Calculated properties

Q: What does r2SCAN+rVV10 give for R-3c Ga2O3(0001) on R-3c InF3(0001)?
A: The interface separation energy is 1.28 J m-2, the d_min (film–substrate) is 1.93 angstrom and the interfacial dipole energy is -0.25 eV.